Simulation summary

Formula & Space group & Case & Method & Remark & Result \\
\hline
HZO & Pc, No. 7 & v$_{\mathrm{Zr}}$-v$_{\mathrm{O}}$ pair, on the O site with 1 Hf + 2 Zr neighbours at a mean 2.11 Å, net spin 1 μB at charge +1 and 0 μB at charge 0, in a metastable form at charge +1 & HISS & such barriers missed their lab check, and real ones can be far lower & classical e⁻ capture barrier (CCD curve crossing, q$_{initial}$ = +1) 2.08 eV; electron capture barrier from Marcus theory (initial charge state +1) 2.09 eV \\
4H-SiC & P63mc & B on C's site next to Mg on Si's site, on the quasi-cubic site of C and the quasi-cubic site of Si, net spin 1 μB at charge +2 and 2 μB at charge +1 & HSE06 hybrid DFT & it has rearranged away from the named sites; one charge is never the lowest (negative U); the same atoms are lower as another defect; from an extrapolated curve; such barriers missed their lab check, and real ones can be far lower & classical e⁻ capture barrier (CCD curve crossing, q$_{initial}$ = +2) 0.76 eV; classical barrier for hole capture at charge state +1 (configuration-coordinate diagram) 0.88 eV \\